Computed values

TM gives trigonal Cd<sub>3</sub>Mn<sub>3</sub>S<sub>2</sub>Se<sub>4</sub> (P-3m1) (remark: not the ground state) an average DOS within approximately ±0.4 eV of the Fermi level of 0.262 states/eV per atom, a spin polarization near the Fermi level of 14.03 % and a highest spin moment of any atom of 4.230 Bohr magnetons. DFT-HSE06 predicts that PdPtNi2GeSi (P4mm) has an average DOS within approximately ±0.4 eV of the Fermi level of 0.126 states/eV per atom. MS1 predicts that trigonal BaSr<sub>2</sub>ZrAl<sub>2</sub>O<sub>9</sub> (P-3m1) (+1% biaxial strain in the (0001) plane) has an average DOS within approximately ±0.4 eV of the Fermi level of 0.600 states/eV per atom. MS2 predicts that Sn4Ge3PbSi2 (R3m) has an average DOS within approximately ±0.4 eV of the Fermi level of 0.112 states/eV per atom.